According to GGA-PBEsol, ε1-Cu3Ge (Pmmn) has a shear elastic modulus of 52 GPa and a Young's modulus of 139 GPa.